Calculated properties

r2SCAN+rVV10 with HSE06 band edges predicts that the tetragonal BaTiO3(110)/CuGaSe2(101) interface, fit 2 has a valence offset (film less substrate) of -2.51 eV and a conduction offset (film less substrate) of -0.592 eV.

r2SCAN+rVV10 with HSE06 band edges predicts that the K2Se(111)/TeO3(01-12) interface has a valence offset (film less substrate) of 2.13 eV and a conduction offset (film less substrate) of 1.95 eV.

r2SCAN+rVV10 with HSE06 band edges predicts that the rhombohedral MoS2(0001)/GaSb(111)A interface has a valence offset (film less substrate) of -0.536 eV and a conduction offset (film less substrate) of 0.260 eV.

r2SCAN+rVV10 with HSE06 band edges gives the MoO3(100)/BiOF(001) interface a valence offset (film less substrate) of -1.80 eV and a conduction offset (film less substrate) of -2.80 eV.

r2SCAN+rVV10 with HSE06 band edges gives P-3m1 BaMg2P2(10-11) on Pm-3m SrZrO3(110), fit 2 a valence offset (film less substrate) of 2.72 eV and a conduction offset (film less substrate) of -0.377 eV.

r2SCAN+rVV10 with HSE06 band edges predicts that the HgCdTe2(100) [zincblende (110)]/MgWO4(010) interface, fit 2 has a valence offset (film less substrate) of 2.60 eV and a conduction offset (film less substrate) of -1.78 eV.

r2SCAN+rVV10 with HSE06 band edges predicts that the BaCO3(001)/CuInS2(101) interface has a valence offset (film less substrate) of -1.35 eV and a conduction offset (film less substrate) of 3.73 eV.

r2SCAN+rVV10 with HSE06 band edges gives the Si3Ge(112) [diamond structure (110)]/KLaTe2(11-20) interface, fit 2 a valence offset (film less substrate) of 0.621 eV and a conduction offset (film less substrate) of -0.513 eV.

r2SCAN+rVV10 with HSE06 band edges gives F-43m VFeSb(110) on Pca21 ZrO2(110) a valence offset (film less substrate) of 3.38 eV and a conduction offset (film less substrate) of -0.679 eV.

r2SCAN+rVV10 with HSE06 band edges predicts that the PbZrO3(001)/ZnSiAs2(101) interface has a valence offset (film less substrate) of -1.57 eV and a conduction offset (film less substrate) of 0.270 eV.

r2SCAN+rVV10 with HSE06 band edges gives the rhombohedral MoS2(0001)/InAs(111)A interface a valence offset (film less substrate) of -0.842 eV and a conduction offset (film less substrate) of 0.278 eV.

r2SCAN+rVV10 with HSE06 band edges gives the LiZnP(110)/SnO2(110) interface, fit 2 a valence offset (film less substrate) of 2.98 eV and a conduction offset (film less substrate) of 1.98 eV.